DFT results

the gas-phase dissociative ionization e⁻ + SeO2Cl2 → SeO2Cl + Cl⁺ + 2 e⁻; ωB97M-V//ωB97X-D3(BJ) (remark: not checked against measurements); thermochemical threshold energy at 0 K: 14.98 eV
gas-phase electron-impact dissociative ionization e + MoS₂ → MoS⁺ + S + 2e; PBE0-D3(BJ)//ωB97X-D3(BJ) (remark: not checked against measurements); thermochemical threshold energy at 0 K: 11.96 eV
gas-phase DEA reaction TaO₂(OH) + e⁻ → TaO(OH) + O⁻; B2GP-PLYP-D3(BJ)//ωB97X-D3(BJ) (remark: not checked against measurements); thermochemical threshold energy at 0 K: 5.43 eV
the gas-phase dissociative ionization e⁻ + NbO2(OH) → NbO(OH) + O⁺ + 2 e⁻; CCSD(T)//ωB97X-D3(BJ) (remark: not checked against measurements; a large triples correction); thermochemical threshold energy at 0 K: 20.39 eV